First-principles data

compound & case & method & remark & C_Q(⁷¹Ga) [MHz] & η (EFG) \\
\hline
am-Ga$_{2}$O$_{3}$ & Ga atom (bonded to 5 O at 1.90 to 2.00 Å), pristine, quenched model 7 & r2SCAN & such values missed their lab check; a learned potential made the glass & 17.9 & 0.45 \\
a-Ga-Zn-O (cation ratio Ga:Zn = 5:1) & Ga atom (neighbours O at 1.82, 1.90 and 1.93 Å; H at 1.54 Å; nearest metal Zn at 3.05 Å; 1.54 Å from the defect) at an O vacancy with one H 2.8 Å away (charge -1; as H on metal; the missing O was bonded to 3 Ga; the metals nearest to the vacant site are Ga at 1.5 Å, Ga at 1.6 Å, Ga at 2.3 Å, Ga at 2.9 Å and Ga at 3.1 Å) & r2SCAN & such values missed their lab check; a learned potential made the glass; metals trap two of the electrons & -24.0 & 0.68 \\